DFT results

Q: What does Boltzmann equation in PBEsol give for tetragonal SiS2 in I-42d (temperature: 300)?
A: The average lattice thermal conductivity at 300 K from the Boltzmann transport equation (PBEsol) is 10.53 W/mK, the smallest principal value of the PBEsol BTE lattice thermal conductivity tensor at 300 K is 9.89 W/mK, the PBEsol-BTE phonon thermal conductivity anisotropy factor (maximum/minimum) at T = 300 K is 1.19, the mean relative phonon linewidth at 300 K (BTE, PBEsol) is 0.66 % and the ratio of off-diagonal to total phonon thermal conductivity at 300 K in a PBEsol BTE calculation is 1.17 %.

Task: estimate the Boltzmann equation in PBEsol result for gallium(III) fluoride in R-3c, #167 (temperature: 300).
Answer: average lattice thermal conductivity at 300 K from the Boltzmann transport equation (PBEsol) 8.89 W/mK, smallest principal value of the PBEsol BTE lattice thermal conductivity tensor at 300 K 7.62 W/mK, PBEsol-BTE phonon thermal conductivity anisotropy factor (maximum/minimum) at T = 300 K 1.50, mean relative phonon linewidth at 300 K (BTE, PBEsol) 2.34 % and ratio of off-diagonal to total phonon thermal conductivity at 300 K in a PBEsol BTE calculation 4.87 %

Task: estimate the Boltzmann equation in PBEsol result for Be10N2O7 in R3m, #160 (temperature: 300, grain: 20).
Answer: average lattice thermal conductivity at 300 K from the Boltzmann transport equation (PBEsol) 107.54 W/mK, smallest principal value of the PBEsol BTE lattice thermal conductivity tensor at 300 K 57.14 W/mK, PBEsol-BTE phonon thermal conductivity anisotropy factor (maximum/minimum) at T = 300 K 2.32, mean relative phonon linewidth at 300 K (BTE, PBEsol) 0.38 %, ratio of off-diagonal to total phonon thermal conductivity at 300 K in a PBEsol BTE calculation 0.54 % and PBEsol mean LTC in 20 nm grains at 300 K from Boltzmann transport theory 28.52 W/mK

Task: estimate the Boltzmann equation in PBEsol result for CuLuO2 in R-3m, #166 (temperature: 300).
Answer: average lattice thermal conductivity at 300 K from the Boltzmann transport equation (PBEsol) 13.89 W/mK, smallest principal value of the PBEsol BTE lattice thermal conductivity tensor at 300 K 12.99 W/mK, PBEsol-BTE phonon thermal conductivity anisotropy factor (maximum/minimum) at T = 300 K 1.21, mean relative phonon linewidth at 300 K (BTE, PBEsol) 2.09 % and ratio of off-diagonal to total phonon thermal conductivity at 300 K in a PBEsol BTE calculation 0.83 %

Q: What does Boltzmann equation in PBEsol give for PbTeO3 in P41 (temperature: 300)?
A: The average lattice thermal conductivity at 300 K from the Boltzmann transport equation (PBEsol) is 0.83 W/mK, the smallest principal value of the PBEsol BTE lattice thermal conductivity tensor at 300 K is 0.81 W/mK, the PBEsol-BTE phonon thermal conductivity anisotropy factor (maximum/minimum) at T = 300 K is 1.08, the mean relative phonon linewidth at 300 K (BTE, PBEsol) is 6.18 % and the ratio of off-diagonal to total phonon thermal conductivity at 300 K in a PBEsol BTE calculation is 34.41 %.

Q: What does Boltzmann equation in PBEsol give for half-Heusler ZrNiGe in F-43m (temperature: 300)?
A: The average lattice thermal conductivity at 300 K from the Boltzmann transport equation (PBEsol) is 20.93 W/mK, the smallest principal value of the PBEsol BTE lattice thermal conductivity tensor at 300 K is 20.93 W/mK, the PBEsol-BTE phonon thermal conductivity anisotropy factor (maximum/minimum) at T = 300 K is 1.00, the mean relative phonon linewidth at 300 K (BTE, PBEsol) is 0.51 % and the ratio of off-diagonal to total phonon thermal conductivity at 300 K in a PBEsol BTE calculation is 0.43 %.

Q: What does Boltzmann equation in PBEsol give for AlNaSn5 in P1, #1 (temperature: 300)?
A: The average lattice thermal conductivity at 300 K from the Boltzmann transport equation (PBEsol) is 0.87 W/mK, the smallest principal value of the PBEsol BTE lattice thermal conductivity tensor at 300 K is 0.75 W/mK, the PBEsol-BTE phonon thermal conductivity anisotropy factor (maximum/minimum) at T = 300 K is 1.35, the mean relative phonon linewidth at 300 K (BTE, PBEsol) is 7.39 % and the ratio of off-diagonal to total phonon thermal conductivity at 300 K in a PBEsol BTE calculation is 11.67 %.

Q: What does Boltzmann equation in PBEsol give for ordered Sn0.75Ge0.25Te in R3m, #160 (temperature: 300)?
A: The average lattice thermal conductivity at 300 K from the Boltzmann transport equation (PBEsol) is 1.81 W/mK, the smallest principal value of the PBEsol BTE lattice thermal conductivity tensor at 300 K is 1.78 W/mK, the PBEsol-BTE phonon thermal conductivity anisotropy factor (maximum/minimum) at T = 300 K is 1.02, the mean relative phonon linewidth at 300 K (BTE, PBEsol) is 4.26 % and the ratio of off-diagonal to total phonon thermal conductivity at 300 K in a PBEsol BTE calculation is 23.74 %.